First-principles data

TaV2MoCN3 [P3m1]
functional: SevenNet-l3i5 (machine-learned potential)
V/N: 9.9 Å³ per atom

HfZrGe2O8 [C2/m]
functional: MACE-MPA-0 (machine-learned potential)
V/N: 11.4 Å³ per atom